DFT results

tungsten replacing aluminum at a Σ5 (310)[001] symmetrical tilt boundary in CsCl-structured NiAl, 3.86 solutes per nm² of boundary
functional: PBEsol + Landauer transport
remark: the same calculation in r2SCAN missed its lab check on pure metals' clean boundaries; the solute changed the boundary's structure; may not be converged
increase in resistance-area product over the clean boundary: 0.352 fΩ m²
resistance-area product: 0.908 fΩ m²
mean electron reflectance: 47.7 %
conductance per area from the Landauer formula: 0.5256 ×10¹⁵ S/m²

Ti-doped Σ5 (310)[001] symmetric tilt grain boundary in bcc Mo, substitutional (Mo replaced), solute loading 1.27 atoms per nm²
functional: LAK + Landauer transport
remark: the same calculation in r2SCAN missed its lab check on pure metals' clean boundaries; the solute hardly binds there; the solute's site lies off the boundary plane; may not be converged
increase in resistance-area product over the clean boundary: 0.055 fΩ m²
resistance-area product: 0.758 fΩ m²
mean electron reflectance: 47.3 %
conductance per area from the Landauer formula: 0.6235 ×10¹⁵ S/m²